DFT results

## otherwise clean Si0.75Ge0.25(001)-2×1, band of the Si-H stretch of SiH bonded to three Si (one mode per cell) at the reacting site before the step Cl* + H* → HCl(g) (at neighbouring atoms of two dimers in one row (Si-Cl and Si-H)), in-plane cell area of 2.4 nm²
DFT (PBEsol) results
average length of the bonds undergoing the stretching vibration: 1.504 angstrom

## the reaction AlH(CH3)2* → Al(CH3)2* + H* on Al-terminated θ-CuAl2(001) precovered with 3.8 (Cp) per nm², 1.83 nm² cell
optB88-vdW//rev-vdW-DF2 results
remark: this method puts whole depositions too far uphill; the surface itself rearranges; an adsorbed state may be short-lived; the search may have missed a lower arrangement of the layer
energy change of the surface reaction, each species adsorbed on its own: 0.30 eV

## oxygen vacancy near the a-Y2O3/a-SiO2 interface, at a depth of 0.2 Å in amorphous SiO2 from interface 1, with 2 Si and 1 Y nearest neighbors, EF = E_VBM of a-Y2O3, relative to molecular O2
hybrid DFT (HSE06) results
remark: one site in one model; not checked against measurements
defect formation energy in charge state +1: 4.81 eV
defect formation energy in charge state 0: 5.40 eV

## bare Ir(111), band of the skeletal bend at N bonded to two C and two Ir (mixed with the skeletal bend at Ir bonded to 9 Ir and N; antisymmetric Ir-N stretch of N bonded to two C and two Ir; the 2nd highest in wavenumber of 3 such; one mode per cell) at the reacting site after the step Hf(NMe2)4 → Hf(NMe2)3* + NMe2*, 1.0 nm² cell
rev-vdW-DF2 results
remark: such values missed their lab check in r2SCAN+rVV10; the product may have lower forms
wave number (harmonic): 409 cm^-1